* amorphous InGaZnO4 cooled from the melt at 3 K/ps, O atom (bonded to 3 In and 1 Ga at 1.85 to 2.29 Å), defect-free, quenched sample 5: HSE06 on r²SCAN geometries (remark: such values missed their lab check; a learned potential made the glass) ¹⁷O quadrupole coupling C_Q (eQV_zz/h) 3.08 MHz